Computed values

Within MACE-MPA-0 (machine-learned potential), a neutral vacancy on the O sublattice (site 5 of 6) in Mg₄GeSiO₈ (space group Ima2) (28-atom cell, chemical potentials of the pure elements) is found to have a defect formation enthalpy ΔHf of 6.9 eV.

A neutral vacancy on the Sn sublattice in AuSn₂ (space group Fm3̄m) (24-site supercell, μ_Sn at the Sn-rich limit) was studied in r2SCAN+rVV10 (remark: doubtful: it includes the strain energy of another functional's geometry), where its defect formation enthalpy ΔHf equals 0.0 eV.

Within MACE-MPA-0 (machine-learned potential), a neutral vacancy on the Hf sublattice (site 1 of 2) in SnHf₂SiO₈ (space group Imm2) (24-atom cell, chemical potentials of the pure elements) is found to have a defect formation enthalpy ΔHf of 15.8 eV.

Within r²SCAN, the neutral Li interstitial in β-Sn₃N₄ (space group P6₃/m) (28-site supercell, μ_N at the N-rich limit) (remark: doubtful: it includes the strain energy of another functional's geometry) is found to have a defect formation enthalpy ΔHf of -0.8 eV.

A neutral vacancy on the N sublattice (next to 3 In, 1 Sc and 2 Y) in YSc₂In₂N₅ (space group C2/m) (30-atom cell, chemical potentials of the pure elements) was studied in MACE-MPA-0 (machine-learned potential), where its defect formation enthalpy ΔHf equals 2.0 eV.

A neutral Au vacancy in KRbAu2 (space group Fm-3m) (32-atom cell, from the pure elements) was studied in r²SCAN (remark: doubtful), where its defect formation enthalpy ΔHf equals 0.1 eV.

A neutral vacancy on the Ga sublattice in CuAu-I-type GaSb₀.₅As₀.₅ (32-atom cell, chemical potentials of the pure elements) was studied in r²SCAN, where its defect formation enthalpy ΔHf equals 2.6 eV.

The neutral Ga self-interstitial in YGa₂ (space group P6/mmm) (24-site supercell, μ_Y at the Y-rich limit) was studied in LDA (remark: doubtful: it includes the strain energy of another functional's geometry), where its defect formation enthalpy ΔHf equals 1.9 eV.

A neutral vacancy on the Zr sublattice in ordered Hf₀.₇₅Zr₀.₂₅N (space group P4/mmm) (32-atom cell, chemical potentials of the pure elements) was studied in PET-MAD-S 1.6 (machine-learned potential), where its defect formation enthalpy ΔHf equals 2.2 eV.

Within PBEsol, a neutral vacancy on the O sublattice (site 1 of 2) in SrSO₃ (space group P2₁/m) (30-atom cell, chemical potentials of the pure elements) is found to have a defect formation enthalpy ΔHf of 3.6 eV.

Within PET-OMAD-S (machine-learned potential), a neutral vacancy on the Si sublattice (site 5 of 5) in NbW₂GeSi₅ (space group Cm) (27-atom cell, chemical potentials of the pure elements) is found to have a defect formation enthalpy ΔHf of 2.6 eV.

A neutral P vacancy in zinc-blende AlP (space group F-43m) (54-atom cell, Al-rich) was studied in SevenNet-0 (machine-learned potential), where its defect formation enthalpy ΔHf equals 2.5 eV.